Computed values

rhombohedral Zr2Rh2BiSb [R3m] was studied in HSE06@PBE, where its calculated band-gap energy equals 1.2 eV. Within PBEsol, a thin film exposing the (110) face of RuAl (about 11 Å thick, with germanium in place of the outermost aluminum) is found to have a calculated band-gap energy of 0.0 eV. Within LDA, monoclinic Be4Si3GeAs4P4 [Cm] is found to have a calculated band-gap energy of 0.0 eV. Within r2SCAN, a (100)-oriented orthorhombic WRuO4 surface [Cmmm] (13.5-Å-thick slab) is found to have a calculated band-gap energy of 0.0 eV.